DFT results

We ran LAK + Boltzmann transport with a constant mean free path on L10 TiGa [P4/mmm] (r2SCAN structure) (remark: the same calculation in r2SCAN missed its lab check) and found that its single-band carrier concentration at 295 K from the absolute value of the mean RH is 24.9 ×10²² cm⁻³ and its Hall mobility per nm of mean free path at 295 K is 0.252 cm2/V·s. We ran LAK + Boltzmann transport with a constant mean free path on N6Ta5 [P6_3/mcm] (r2SCAN lattice parameters and atomic positions) (remark: the same calculation in r2SCAN missed its lab check) and found that its single-band carrier concentration at 295 K from the absolute value of the mean RH is 1.56 ×10²² cm⁻³ and its Hall mobility per nm of mean free path at 295 K is 2.22 cm2/V·s. We ran r2SCAN + SOC + Boltzmann transport with a constant mean free path on Hf5Sn4 [P6_3/mcm] (r2SCAN lattice parameters and atomic positions) (remark: the same calculation in r2SCAN missed its lab check; so anisotropic that a polycrystal's value can lie far from the mean) and found that its single-band carrier concentration at 295 K from the absolute value of the mean RH is 2.17 ×10²² cm⁻³ and its Hall mobility per nm of mean free path at 295 K is 1.18 cm2/V·s. We ran HSE06 + Boltzmann transport with a constant mean free path on half-Heusler CuMgSb (r2SCAN lattice parameters and atomic positions) (remark: the same calculation in r2SCAN missed its lab check) and found that its single-band carrier concentration at 295 K from the absolute value of the mean RH is 1.17 ×10²² cm⁻³ and its Hall mobility per nm of mean free path at 295 K is 0.812 cm2/V·s. We ran r2SCAN + SOC + Boltzmann transport with a constant mean free path on CuGaZr [P6_3/mmc] (r2SCAN lattice parameters and atomic positions) (remark: the same calculation in r2SCAN missed its lab check; the lattice has imaginary phonons at 295 K in one or more functionals) and found that its single-band carrier concentration at 295 K from the absolute value of the mean RH is 3.18 ×10²² cm⁻³ and its Hall mobility per nm of mean free path at 295 K is 1.80 cm2/V·s. When Cd3In [Pm-3m] (r2SCAN lattice parameters and atomic positions) is calculated with r2SCAN + SOC + Boltzmann transport with a constant mean free path (remark: the same calculation in r2SCAN missed its lab check; the lattice has imaginary phonons at 295 K in one or more functionals), the single-band carrier concentration at 295 K from the absolute value of the mean RH is 30.3 ×10²² cm⁻³ and the Hall mobility per nm of mean free path at 295 K is 0.238 cm2/V·s. When filled skutterudite Ge12LaPt4 (r2SCAN lattice parameters and atomic positions) is calculated with LAK + Boltzmann transport with a constant mean free path (remark: the same calculation in r2SCAN missed its lab check), the single-band carrier concentration at 295 K from the absolute value of the mean RH is 2.13 ×10²² cm⁻³ and the Hall mobility per nm of mean free path at 295 K is 1.70 cm2/V·s. We ran PBEsol + Boltzmann transport with a constant mean free path on LuRu [Pm-3m] (r2SCAN structure) (remark: the same calculation in r2SCAN missed its lab check) and found that its single-band carrier concentration at 295 K from the absolute value of the mean RH is 5.45 ×10²² cm⁻³ and its Hall mobility per nm of mean free path at 295 K is 1.74 cm2/V·s. We ran PBEsol + Boltzmann transport with a constant mean free path on BaIn9Ir2 [P6/mmm] (r2SCAN lattice parameters and atomic positions) (remark: the same calculation in r2SCAN missed its lab check) and found that its single-band carrier concentration at 295 K from the absolute value of the mean RH is 0.604 ×10²² cm⁻³ and its Hall mobility per nm of mean free path at 295 K is 2.39 cm2/V·s. We ran r2SCAN + SOC + Boltzmann transport with a constant mean free path on pentamagnesium digallide [Ibam] (geometry optimized at the r²SCAN level, axis convention c < a < b) (remark: the same calculation in r2SCAN missed its lab check; the mean Hall coefficient's sign depends on the scattering that is assumed) and found that its single-band carrier concentration at 295 K from the absolute value of the mean RH is 30.3 ×10²² cm⁻³ and its Hall mobility per nm of mean free path at 295 K is 0.131 cm2/V·s. When TeZr3 [I-4] (r2SCAN lattice parameters and atomic positions) is calculated with LAK + Boltzmann transport with a constant mean free path (remark: the same calculation in r2SCAN missed its lab check), the single-band carrier concentration at 295 K from the absolute value of the mean RH is 4.00 ×10²² cm⁻³ and the Hall mobility per nm of mean free path at 295 K is 0.352 cm2/V·s. We ran r2SCAN + Boltzmann transport with a constant mean free path on Al6Fe [Cmcm] (geometry optimized at the r²SCAN level, axis convention b < a < c) (remark: this method missed its lab check; the bands' parts of the mean Hall coefficient nearly cancel, so unequal scattering could change even its sign; so anisotropic that a polycrystal's value can lie far from the mean) and found that its single-band carrier concentration at 295 K from the absolute value of the mean RH is 3.87 ×10²² cm⁻³ and its Hall mobility per nm of mean free path at 295 K is 0.715 cm2/V·s.